{"compound": "InScZr2", "space_group": "I4/mmm, #139", "method": "r²SCAN, for its lowest face", "specific surface energy [J/m2]": 1.44, "electron work function [eV]": 3.96}